Calculated properties

Calculations on the reaction SiH(SiH3)2(g) + e⁻ → Si(SiH3)2⁻(g) + H(g) with r2SCAN-D4//ωB97X-D3(BJ) (remark: not checked against measurements) yield a 0 K thermochemical threshold energy of 0.99 eV.